{"formula": "Ir(cyclo[CH2CHCHCHCHCH])* on Ir(100)", "xc": "optB88-vdW//rev-vdW-DF2", "remark": "the same calculation in rev-vdW-DF2 missed its lab check", "formation energy with Ir(s), CH4(g) and H2(g) as reference states [eV]": 4.73}
{"formula": "CHCCHCCHC/Rh(100)", "xc": "RPBE//rev-vdW-DF2", "remark": "the same calculation in rev-vdW-DF2 missed its lab check", "formation energy with CH4(g) and H2(g) as reference states [eV]": 7.77}
{"formula": "Ni(CH3CH(CH3)NCHCHNC(CH3)CH3) adsorbed on Ni/Si-terminated NiSi(010) (axes b < a < c)", "xc": "optB88-vdW//rev-vdW-DF2", "remark": "the same calculation in rev-vdW-DF2 missed its lab check", "E_form using solid Ni and CH4, NH3 and H2 gases as references [eV]": 4.92}
{"formula": "O adatom on O-precovered (12.9 per nm²), Si-terminated tetragonal WSi2(112)", "case": "1.24 nm² surface supercell", "xc": "rev-vdW-DF2", "remark": "this method missed its lab check on clean surfaces; the surface itself rearranges; the layer rearranges into a higher form than its reference, and a lower one may exist; may include a further rebuilding of the surface", "formation energy with H2O(g) and H2(g) as reference states [eV]": -0.99, "adsorption energy difference from the bare surface (positive if weaker) [eV]": -0.05}
{"formula": "atomic H adsorbed on Al-terminated Al3Ti(110) precovered with 10.0 Cl per nm²", "case": "1.4 nm² cell", "xc": "optB88-vdW//rev-vdW-DF2", "remark": "the same calculation in rev-vdW-DF2 missed its lab check on clean surfaces; the surface itself rearranges; an adsorbed state may be short-lived; the layer has a lower arrangement that the search missed; may include a further rebuilding of the surface", "H2(g)-referenced formation energy [eV]": -0.44, "adsorption energy difference from the bare surface (positive if weaker) [eV]": -0.30}
{"formula": "CH2CH2OH on Mo(110) with 10.7 preadsorbed CO per nm²", "case": "1.12 nm² surface supercell", "xc": "RPBE//rev-vdW-DF2", "remark": "the same calculation in rev-vdW-DF2 missed its lab check on clean surfaces", "formation energy referenced to gas-phase CH4, H2O and H2 [eV]": 4.16, "adsorption energy difference from the bare surface (positive if weaker) [eV]": 1.97}
{"formula": "a-Ga2O3 containing one excess H2O as molecular water or two hydroxyls", "case": "at a site beside a void where it rests at charge 0 as two hydroxyls, with O bonded to Ga at 1.82 Å, Ga at 2.08 Å, and O bonded to Ga at 1.88 Å, Ga at 1.98 Å, Fermi level at the conduction band minimum, against water vapour", "xc": "DFT (r2SCAN)", "remark": "a learned potential made the glass; not checked against measurements, and a related check on crystals missed; without dispersion; one site in one model", "energy required to form the defect in charge state 0 [eV]": -1.58}